Calculated properties

1. Hf-Cd compound Hf2Cd (space group #139), after r2SCAN structural relaxation: r²SCAN with spin–orbit coupling + Boltzmann transport with a constant relaxation time (remark: the same calculation in r2SCAN missed its lab check on Hall coefficients for a constant mean free path; a component's sign depends on the scattering that is assumed) weak-field ordinary Hall coefficient at 295 K with the magnetic field along the a axis 14.0 ×10⁻¹⁰ m³/C, normal Hall coefficient at 295 K in a weak magnetic field parallel to c (negative for n-type conduction) -0.071 ×10⁻¹⁰ m³/C, ordinary Hall coefficient R0 in the weak-field limit at 295 K, averaged over directions (negative for electron-like carriers) 9.32 ×10⁻¹⁰ m³/C